{"formula": "SiH2Cl2 adsorbed on Ge(100)-(2×1), with one SH and one H on each dimer, and every SH on the same side of the row", "case": "coverage 0.78 per nm², intact", "xc": "r2SCAN+rVV10", "closest nonbonded contact between adsorbate Si and surface S [Å]": 3.53, "largest Δr(Si–Cl) upon adsorption [Å]": 0.014, "largest Δr(Si–H) upon adsorption [Å]": -0.007}